hybrid DFT (HSE06) run on 4H-SiC (P63mc, hexagonal), defect pair of interstitial F and B at the C position, 4H polytype, charge -1, spin 1/2, on the quasi-cubic site of C, about Cs symmetry, nucleus: Si with 1 F at 1.88 Å, 3 C at 1.88 to 1.94 Å and 1 B at 2.03 Å, 2.03 Å from the atom with the most spin, mean of 2 alike (remark: this charge is never the stable one) finished: Voronoi spin population of the atom = 0.061 electrons, s-projected spin magnetization within the atom's PAW sphere = 0.007 electrons, net p-electron spin within the atom's projector augmented-wave sphere = 0.034 electrons, atomic d spin population ρ_d (PAW sphere) = 0.006 electrons
PBEsol on HSE06 geometries run on ferroelectric orthorhombic HfO2, defect pair of Si at the Hf position and C at the O position, charge +1, spin 1/2, on the O site with 4 Hf at a mean 2.18 Å, about C1 symmetry, nucleus: Hf with 7 O at 2.01 to 2.36 Å, 3.23 Å from the atom with the most spin (remark: the electron may be partly the host's own) finished: Voronoi spin population of the atom = 0.011 electrons